Computed values

We ran optB88-vdW on Cs2NaFeClF5 (No. 107) and found that its calculated bandgap energy is 1.30 eV. We ran HSE06+D3 on C5H5NO (P41212) and found that its calculated bandgap energy is 4.36 eV. We ran TPSSh on Cs2SnClBr5 (No. 107) and found that its calculated bandgap energy is 2.64 eV. We ran DD-r²SCANH on tellurium(VI) fluoride (No. 229) (P = 6 GPa) and found that its calculated bandgap energy is 11.65 eV. We ran DFT (LDA) on YbAg2P2 (No. 164) (cell parameters taken from YbZn2P2) (remark: 4f levels left out) and found that its calculated bandgap energy is 0.00 eV. When CoAgAl2 (No. 225) (P = 10 GPa) is calculated with AM05, the calculated bandgap energy is 0.00 eV. We ran r²SCAN+D3(BJ) on Cu2CdGeSeS3 (P1) and found that its calculated bandgap energy is 0.61 eV. When CdSnSTe (No. 11) is calculated with DFT-r2SCAN, the calculated bandgap energy is 0.00 eV. We ran MGGAC on CoPd2PtS6 (R-3) and found that its calculated bandgap energy is 0.00 eV. We ran DFT-HSE06 on L12 TiPd3 (No. 221) (biaxially strained by -1.2% in the (111) plane) and found that its calculated bandgap energy is 0.00 eV. We ran HSE03 on Ti3Pd5 (No. 123) (-1.2% [100] uniaxial strain) and found that its calculated bandgap energy is 0.00 eV. We ran DFT-HSE06 on BaCdZnBi2 (No. 36) and found that its calculated bandgap energy is 0.00 eV. We ran DFT-r2SCAN on Ca5BiPO2 (No. 8) and found that its calculated bandgap energy is 1.87 eV. We ran DFT-HSE06 on VRe (No. 11) and found that its calculated bandgap energy is 0.00 eV. We ran DFT (LDA) on Nb8Fe (Fmmm) (at 4 GPa) and found that its calculated bandgap energy is 0.00 eV. When MnFe (No. 123) is calculated with DFT-PBEsol (remark: doubtful), the calculated bandgap energy is 0.00 eV.